Task: estimate the r2SCAN+rVV10 result for pyrrole adsorbed on α-cristobalite SiO2(101) with 2.4 OSiMe3 and 2.4 OH per nm² (undissociated, 0.61 molecules/nm²) (remark: one of several forms of this termination).
Answer: N-H(ads)···O hydrogen bond length (shortest, H···O) 2.01 Å

Task: estimate the LAK on r2SCAN geometries result for a Zn atom (bonded to 4 O; 3.47 Å from the defect) at an O vacancy holding one H (charge -1; as H on metal; the missing O was bonded to 1 In, 1 Ga and 2 Zn; nearest metals Ga at 2.0 Å, In at 2.1 Å, Zn at 2.3 Å, Zn at 2.4 Å and In at 3.6 Å) in InGaZnO4 in the amorphous phase (remark: such values missed their lab check; a learned potential made the glass; it may ionize in a larger cell; metals trap two of the electrons, and in HSE06 such forms are almost never as stable as charge +1).
Answer: ⁶⁷Zn NQCC (C_Q) -21.8 MHz

Task: estimate the a mean-field microkinetic model on optB88-vdW//rev-vdW-DF2 (worse than guessing on published processes) result for thermal ALD of Ru on Ru(0001) from Ru(Me-amd)2(CO)2, then O3, then H2 (doses: 10 Pa for 2 s then 100 Pa for 10 s then 100 Pa for 10 s, with 5 s purges, Me-amd: N,N'-dimethylacetamidinate) (remark: this model missed its lab check; the model has no sink for the precursor's carbon, so any that stays limits growth; no sign that the precursor is stable).
Answer: upper temperature limit of the ALD window (scanned from 50 to 400 °C) 400 °C

Q: What does rev-vdW-DF2 give for the band of the Ge-Si stretch of SiH3 bonded to Ge (mixed with the motion of the slab's own bonds; one mode per cell) at the reacting site after the step SiH3Cl(g) → SiH3* + Cl* (at the two atoms of one dimer (bare Ge and bare Ge)) on Si (001) (2×1 phase, H-capped elsewhere) (simulation cell of 2.4 nm²) (remark: the product may have lower forms)?
A: The harmonic wavenumber is 336 1/cm.

Q: What does r²SCAN give for an O atom (bonded to 2 In and 1 Zn; 2.70 Å from the defect) at an O vacancy holding two H (charge 0; as two H on metals; the missing O was bonded to 3 In and 1 Ga; nearest metals Ga at 1.8 Å, In at 2.3 Å, In at 2.7 Å, In at 2.7 Å and In at 3.4 Å) in amorphous In-Ga-Zn oxide (In:Ga:Zn = 3:1:1) (remark: such values missed their lab check; a learned potential made the glass)?
A: The nuclear quadrupole coupling constant C_Q of ¹⁷O is 6.00 MHz and the ηQ is 0.14.

Task: estimate the r2SCAN+rVV10 result for a single Au adatom on clean α-Al2O3(0001) (unreacted with the surface) (remark: this method missed its lab check).
Answer: −E_ads, relative to the free atom (positive for stable adsorption) 1.23 eV

Task: estimate the rev-vdW-DF2 result for NF3 on Ir(111) precovered with 0.25 ML O in fcc sites, (2×2) cell (coverage 0.98 per nm², reacted: split into NO (with O from the surface, unbound) and 3 × F (on Ir), 3 F-N bonds opened) (remark: not checked against measurements; other products may be lower).
Answer: adsorption energy of the reacted state relative to the gas-phase molecule (negative if exothermic) -3.41 eV

Task: estimate the RPBE-D3//r2SCAN+rVV10 result for H2O on clean In0.5Ga0.5As(110) (undissociated, 0.69 molecules/nm²) (remark: the same calculation in r2SCAN+rVV10 missed its lab check; the alloy is an ordered stand-in).
Answer: adsorption energy E_ads (negative = exothermic) -0.68 eV